Computed values

[r2SCAN+D3(BJ)] V2Sn2S5Se3 in Pm: DOS within ~0.4 eV of E_F = 0.441 states/eV per atom, electron spin polarization in an energy window around E_F = 61.33 %, largest atomic spin magnetic moment = 1.255 μB